Crystal  Space group  Case  Functional  Remark  Highest optical phonon frequency at Γ [cm^-1]
CdHfN2  #166  +1.6% (0001) biaxial strain, out-of-plane dimension fixed  DFT (r2SCAN)  without LO-TO splitting  590
ZnYSn2  #123  -  hybrid DFT (HSE06)  without LO-TO splitting  187